Calculations on a neutral vacant zirconium site in ordered Hf<sub>0.75</sub>Zr<sub>0.25</sub>P (space group P3m1) (32 atoms per supercell) with vdW-DF-cx yield a near-Fermi-level density of states (DOS, window half-width ≈ 0.4 eV) of 0.340 states/eV per atom. With DFT-PBEsol, we obtain for silicon incorporated on the antimony sublattice in Ni<sub>2</sub>ScSb (space group Fm-3m) (on 1 of 8 sublattice sites) a near-Fermi-level density of states (DOS, window half-width ≈ 0.4 eV) of 0.495 states/eV per atom. With TM, we obtain for Li substituting for Ag (site 1 of 2) in Ag2GaSnSe4 (space group I-4) (1 in 10) a near-Fermi-level density of states (DOS, window half-width ≈ 0.4 eV) of 0.279 states/eV per atom. With HSEsol, we obtain for a neutral vacant ruthenium site (12-fold site) in Ru<sub>2</sub>Si (space group C2/m) (36 atoms per supercell) a near-Fermi-level density of states (DOS, window half-width ≈ 0.4 eV) of 0.420 states/eV per atom. With AM05, we obtain for a neutral vacant germanium site in Sn<sub>2</sub>NiSrGe (space group I4mm) (25 atoms per supercell) a near-Fermi-level density of states (DOS, window half-width ≈ 0.4 eV) of 0.391 states/eV per atom. Calculations on a neutral tin-on-selenium antisite in SnCu<sub>2</sub>AgSe<sub>4</sub> (space group I-42m) (32 atoms per supercell) with DFT-HSE06 (remark: doubtful: the run may have ended in a false, metastable or unconverged electronic or spin state) yield a near-Fermi-level density of states (DOS, window half-width ≈ 0.4 eV) of 0.275 states/eV per atom. With DFT-HSE06, we obtain for rhenium incorporated on the molybdenum sublattice in Ni<sub>2</sub>MoSi<sub>3</sub> (space group R3m) (on 1 of 4 sublattice sites) a near-Fermi-level density of states (DOS, window half-width ≈ 0.4 eV) of 0.345 states/eV per atom. With DFT-PBEsol, we obtain for Mo<sub>5</sub>W<sub>2</sub>C<sub>7</sub> (space group P-6m2) a near-Fermi-level density of states (DOS, window half-width ≈ 0.4 eV) of 0.212 states/eV per atom. Calculations on a neutral Ag vacancy (site 1 of 5) in Ag12Zn3Ga (space group P4/mmm) (32-atom cell) with DFT-HSE06 yield a near-Fermi-level density of states (DOS, window half-width ≈ 0.4 eV) of 0.241 states/eV per atom. Calculations on Si substituting for As (next to 6 Rh and 3 Sc) in ScRhAs (space group P31m) (1 in 9) with DFT-HSE06 yield a near-Fermi-level density of states (DOS, window half-width ≈ 0.4 eV) of 0.458 states/eV per atom. With DFT-r2SCAN, we obtain for CrMoW<sub>2</sub>C<sub>4</sub> (space group P-62m) a near-Fermi-level density of states (DOS, window half-width ≈ 0.4 eV) of 0.328 states/eV per atom. With DFT-PBEsol, we obtain for a neutral vacant iridium site (next to 10 Ir and 2 W) in Ir<sub>7</sub>W (space group Fm-3m) (32 atoms per supercell) a near-Fermi-level density of states (DOS, window half-width ≈ 0.4 eV) of 0.764 states/eV per atom. With DFT-r2SCAN, we obtain for arsenic incorporated on the tin sublattice in Sn<sub>3</sub>Cu<sub>10</sub> (space group P6<sub>3</sub>/m) (on 1 of 6 sublattice sites) a near-Fermi-level density of states (DOS, window half-width ≈ 0.4 eV) of 0.232 states/eV per atom. With DFT-r2SCAN, we obtain for Zn substituting for Mg in BaCaMgAu2 (space group I-4m2) (1 in 5) a near-Fermi-level density of states (DOS, window half-width ≈ 0.4 eV) of 0.588 states/eV per atom. Calculations on germanium incorporated on the aluminum sublattice (next to 6 Al and 6 V) in Al<sub>3</sub>V<sub>2</sub> (space group P4/m) (on 1 of 18 sublattice sites) with mBEEF yield a near-Fermi-level density of states (DOS, window half-width ≈ 0.4 eV) of 0.648 states/eV per atom. Calculations on AuNbZr<sub>2</sub> (space group P4/mmm) with DFT (LDA) yield a near-Fermi-level density of states (DOS, window half-width ≈ 0.4 eV) of 1.044 states/eV per atom. With revTPSS, we obtain for Co<sub>7</sub>Hf<sub>4</sub>Si<sub>6</sub> (space group Im-3m) a near-Fermi-level density of states (DOS, window half-width ≈ 0.4 eV) of 0.508 states/eV per atom. Calculations on copper incorporated on the gold sublattice (8-fold site) in Sn<sub>3</sub>Au<sub>8</sub>Ba<sub>3</sub> (space group C2/m) (x_Cu = 4.17%) with DFT-HSE06 yield a near-Fermi-level density of states (DOS, window half-width ≈ 0.4 eV) of 0.358 states/eV per atom. With DFT-PBEsol, we obtain for hafnium incorporated on the niobium sublattice in Al<sub>3</sub>Pd<sub>2</sub>Nb (space group P4/mmm) (on 1 of 4 sublattice sites) a near-Fermi-level density of states (DOS, window half-width ≈ 0.4 eV) of 0.376 states/eV per atom. With DFT-r2SCAN, we obtain for Sc3Zr3MnSb2 (space group P-62m) a near-Fermi-level density of states (DOS, window half-width ≈ 0.4 eV) of 0.843 states/eV per atom, a spin polarization near E<sub>F</sub> of 33.78 % and a highest spin magnetic moment among all atomic sites of 3.029 μ_B. With HISS, we obtain for the (11-20) surface of ordered ScTe<sub>0.5</sub>S<sub>0.5</sub> (space group P6<sub>3</sub>/mmc) (film 7.6 angstroms in thickness) a near-Fermi-level density of states (DOS, window half-width ≈ 0.4 eV) of 0.365 states/eV per atom. With DFT-PBEsol, we obtain for Al<sub>5</sub>GaSrBa<sub>4</sub> (space group P-6m2) a near-Fermi-level density of states (DOS, window half-width ≈ 0.4 eV) of 0.696 states/eV per atom. With r²SCAN+D4, we obtain for Ag<sub>3</sub>O (space group P-31m) a near-Fermi-level density of states (DOS, window half-width ≈ 0.4 eV) of 0.163 states/eV per atom. Calculations on cubic Laves phase ThMg<sub>2</sub> with PBEsol+SOC yield a near-Fermi-level density of states (DOS, window half-width ≈ 0.4 eV) of 0.974 states/eV per atom. With DFT-HSE06, we obtain for ZrCu2Sn (space group P63/mmc) a near-Fermi-level density of states (DOS, window half-width ≈ 0.4 eV) of 0.190 states/eV per atom. Calculations on a neutral aluminum-on-phosphorus antisite in NiAs-type AlP (space group P6<sub>3</sub>/mmc) (72 atoms per supercell) with DFT-HSE06 yield a near-Fermi-level density of states (DOS, window half-width ≈ 0.4 eV) of 0.101 states/eV per atom. With DFT-HSE06, we obtain for a neutral vacant germanium site (site 10 of 13) in ordered Sn<sub>0.5</sub>Ge<sub>6.5</sub>C (space group Cm) (48 atoms per supercell) a near-Fermi-level density of states (DOS, window half-width ≈ 0.4 eV) of 0.118 states/eV per atom. Calculations on lead incorporated on the arsenic sublattice (5-fold site) in Pd<sub>4</sub>La<sub>2</sub>As<sub>3</sub>Te (space group C222) (on 1 of 9 sublattice sites) with DFT-PBEsol yield a near-Fermi-level density of states (DOS, window half-width ≈ 0.4 eV) of 0.450 states/eV per atom. With r²SCAN+SOC, we obtain for NbTe5 (space group Cmcm) a near-Fermi-level density of states (DOS, window half-width ≈ 0.4 eV) of 0.457 states/eV per atom. Calculations on aluminum incorporated on the zinc sublattice in RhZnMgO<sub>4</sub> (space group Imma) (on 1 of 4 sublattice sites) with DFT-r2SCAN yield a near-Fermi-level density of states (DOS, window half-width ≈ 0.4 eV) of 0.363 states/eV per atom, a spin polarization near E<sub>F</sub> of -58.44 %, a net μ<sub>spin</sub> per cell of 2.989 μ_B and a highest spin magnetic moment among all atomic sites of 0.420 μ_B. Calculations on a neutral vacant scandium site (site 1 of 2) in Sc<sub>4</sub>GaC<sub>2</sub>Bi (space group P-6m2) (32 atoms per supercell) with MS-B86bl yield a near-Fermi-level density of states (DOS, window half-width ≈ 0.4 eV) of 0.460 states/eV per atom. With DFT-r2SCAN, we obtain for a neutral aluminum-on-zinc antisite in Al<sub>2</sub>ZnPt<sub>5</sub> (space group Cmmm) (32 atoms per supercell) a near-Fermi-level density of states (DOS, window half-width ≈ 0.4 eV) of 0.187 states/eV per atom.